## subsurface F_i beneath Al/Ni-terminated NiAl(110), 1.4 × 10¹⁴ F atoms/cm², most stable position down to a depth of 2.15 Å
r2SCAN+rVV10 on rescaled rev-vdW-DF2 geometries results
remark: the same calculation in rev-vdW-DF2 missed its lab check on pure metals; reference state: has an imaginary mode, so a lower structure may lie near
energy relative to F on the surface: 3.46 eV

## subsurface interstitial F under the Al/Ir-terminated IrAl(110) surface, 2.0 F atoms/nm², most stable site 2.15 to 4.3 Å deep
RPBE on rescaled rev-vdW-DF2 geometries results
remark: the same calculation in rev-vdW-DF2 missed its lab check on pure metals; reference state: has an imaginary mode, so a lower structure may lie near
energy relative to F on the surface: 5.55 eV

## subsurface fluorine occupying an interstitial position in Ru(0001), F adlayer at 10.5 at./nm² (6 at./cell), most weakly held atom buried at its energetically preferred site 2.15–4.3 Å down, rest of the layer still on the surface
r2SCAN+rVV10 on rescaled rev-vdW-DF2 geometries results
remark: the same calculation in rev-vdW-DF2 missed its lab check on pure metals
energy relative to F on the surface: 5.79 eV

## subsurface fluorine occupying an interstitial position in Si-terminated C54-type TiSi2(111), axes a < b < c, the most weakly bound atom of an adsorbed layer of 10.3 F atoms/nm² (7 per cell), with the others left on the surface, most stable site 2.15 to 4.3 Å deep
RPBE on rescaled rev-vdW-DF2 geometries results
remark: the same calculation in rev-vdW-DF2 missed its lab check on pure metals; the clean surface is partly reconstructed; the layer reconstructs the surface, and other reconstructions may be lower; metastable, as a structure with a displaced host atom lies lower
energy relative to F on the surface: 4.17 eV

## F absorbed interstitially just under the Al-terminated (001) surface of CuAl2 (θ phase), F adlayer at 9.6 at./nm² (7 at./cell), most weakly held atom buried at its energetically preferred site 2.15–5 Å down, rest of the layer still on the surface
rev-vdW-DF2 results
remark: this method missed its lab check on pure metals; the layer reconstructs the surface, and other reconstructions may be lower
energy relative to F on the surface: 1.18 eV

## subsurface F interstitial at the Si-terminated CoSi2(111) surface, weakest-bound F at 10.1 atoms/nm² (5/cell), most stable subsurface site at depth ≤ 2.58 Å, others still adsorbed
r2SCAN+rVV10 on rescaled rev-vdW-DF2 geometries results
remark: the same calculation in rev-vdW-DF2 missed its lab check on pure metals; the thin clean slab is slightly more stable with its upper planes slid; a whole plane shifted sideways, so it may depend on the slab's size; metastable, as a structure with a displaced host atom lies lower
energy relative to F on the surface: 3.67 eV

## Si-terminated tetragonal MoSi2(112) with subsurface interstitial F, weakest-bound F at 4.8 atoms/nm² (4/cell), most stable subsurface site at depth ≤ 2.15 Å, others still adsorbed
r2SCAN+rVV10 on rescaled rev-vdW-DF2 geometries results
remark: the same calculation in rev-vdW-DF2 missed its lab check on pure metals; a host atom moved far off its site
energy relative to F on the surface: 3.69 eV

## subsurface fluorine occupying an interstitial position in Cu(111), F adlayer at 9.9 at./nm² (5 at./cell), most weakly held atom buried at its energetically preferred site 2.15–4.3 Å down, rest of the layer still on the surface
BEEF-vdW on rescaled rev-vdW-DF2 geometries results
remark: the same calculation in rev-vdW-DF2 missed its lab check on pure metals; a host atom moved far off its site; metastable, as a structure with a displaced host atom lies lower
energy relative to F on the surface: 1.88 eV